First-principles data

(010) CuTiGe surface (space group No. 62), 3.8 Å film by r2SCAN => mean distance to the nearest neighbour 2.481 Å, distance between the film's outermost nuclei 2.384 Å, shortest distance between two atoms 2.463 Å
(110) Co2Pt2NiAl surface (space group No. 99), 5.7 Å film by r2SCAN => mean distance to the nearest neighbour 2.507 Å, distance between the film's outermost nuclei 4.147 Å, shortest distance between two atoms 2.338 Å
(010) Ba2HfOS3 surface (space group No. 71), 12.4 Å film by HSE06 => mean distance to the nearest neighbour 2.581 Å, distance between the film's outermost nuclei 10.36 Å, shortest distance between two atoms 2.065 Å
Sc3As2S, (010) film, about 8 Å thick, with La for the outermost Sc by PBEsol => mean distance to the nearest neighbour 2.697 Å, height between the outermost atoms 7.679 Å, distance from a replaced site to the nearest atom of the rest of the film 2.719 Å